Simulation summary

When Bi2SnPd (Cmmm) is calculated with LDA, the formation energy from the elements is -0.01 eV/atom.
When BiZr2Sc2Sb (I4mm) is calculated with r²SCAN+rVV10, the formation energy from the elements is -0.74 eV/atom.